With DFT (PBEsol), we obtain for a Cl_Te center (next to 3 Mg and 1 Zn) in MgZnTe2 (space group P3m1, No. 156) (1 of 18 replaced) a lattice parameter along the a axis of 4.398 angstrom, a c-axis lattice parameter of 7.324 angstrom, an average distance from the dopant site to its 4 nearest neighbors of 2.863 angstrom and a ΔV_atom/V_atom of 0.105 %.

Calculations on a Mo_Nb center in HfNbC2 (space group R-3m, No. 166) (1 of 7 replaced) with DFT (r2SCAN) yield a substitution energy of 1.49 eV.

Calculations on Cl substituting for O in rutile VO2 (space group P42/mnm) (1 in 16) with DFT (PBEsol) (remark: doubtful) yield a substitution energy of 2.51 eV.

Calculations on a two-dimensional structure of Mo2SeTe3 (space group Pm, No. 6) (2-layer-thick film) with DFT (PBEsol) yield a D(E) averaged from about 0.2 eV below to about 0.2 eV above EF of 0.337 states/eV per atom.